r2SCAN meta-GGA run on Ag7AuInSn (Pm, No. 6), [001] axis strained uniaxially by -0.8% finished: density of states N(E) averaged over approximately EF ± 0.2 eV = 0.295 states/eV per atom, energy difference ΔE with respect to the unstrained lattice = 0.282 meV/atom, uniaxial tensile stress (negative in compression) = -0.488 GPa
PBE+U run on CdCo7O8 (Cm) finished: cell volume per atom = 12.7 Å³ per atom
r²SCAN+rVV10 run on AlC2Zr3 MAX phase finished: density of states N(E) averaged over approximately EF ± 0.4 eV = 0.260 states/eV per atom
SevenNet-l3i5 (machine-learned potential) run on AlInN4Sc2 (Pmm2, No. 25), under biaxial strain of -1.6% in the (001) plane finished: cell volume per atom = 11.0 Å³ per atom
MEAM (force field) run on Cu3Au-type Pt3Ti, under biaxial strain of -2.4% in the (001) plane (remark: without LO-TO splitting) finished: highest optical phonon frequency at Γ = 320 cm-1
CHGNet 0.3.0 (machine-learned potential) run on rock salt LaS finished: longitudinal sound speed in the polycrystalline material = 4.351 km/s, transverse sound velocity vt of the polycrystalline aggregate = 1.821 km/s, Debye temperature (elastic) = 208.7 K; vs observed: Debye temperature = 276 K (NaCl type, calorimetric, from specific heat at helium temperatures)
r2SCAN meta-GGA run on GaN8Sc5Y2 (P4/mmm, No. 123) finished: calculated energy band gap = 0.57 eV
r2SCAN meta-GGA run on hcp Rh (P63/mmc, No. 194) (remark: doubtful) finished: density of states N(E) averaged over approximately EF ± 0.2 eV = 1.598 states/eV per atom
MACE-MPA-0 (machine-learned potential) run on Br3Cl3K2Re (R3m, No. 160) finished: lowest zone-center optical phonon frequency (negative if imaginary) = -28.04 cm-1
PET-OMat-S (machine-learned potential) run on ordered Hf0.5Zr0.5Se2 (I-4m2, No. 119) finished: bulk modulus B0 = 43 GPa
DFT (PBEsol) run on FeSi2 (Fmmm, No. 69), at the lattice parameters of FeGe2 finished: mean nearest-neighbour (NN) spacing = 2.489 angstrom, ⟨dNN⟩ (Si site, 15-fold coordination) = 2.865 angstrom
r2SCAN meta-GGA run on FeKO3Sr (Cmce, No. 64) finished: magnetization M = 0.00 μB/atom